Computed values

crystal	system	functional	remark	result
CH3CH2OH(ads) → CH3CHOH(ads) + H(ads) on Rh(111) at a F precoverage of 9.9 nm⁻²	1.01 nm² surface supercell	harmonic transition-state theory on optB88-vdW//rev-vdW-DF2	the same calculation in rev-vdW-DF2 missed its lab check on clean surfaces' barriers; any barrier to entering the layer is left out	log10 of the reactive sticking coefficient at 300 °C, neglecting site blocking by the layer 0.0
hydroxylated α-quartz SiO2(0001) (9.7 geminal silanols/nm²)	etch step (*O)SiF3 + CH3F(g) → *OCH3 + SiF4(g) (CH3F breaking the last Si-O back bond; once the site has reacted with 1 HF), 1.44 nm² supercell	HSE06-D3(BJ)//r²SCAN+rVV10	not checked against measurements	E_ads of the reactant (negative if bound) -0.35 eV; overall reaction energy at the best site identified (reactants and products both separated) 0.17 eV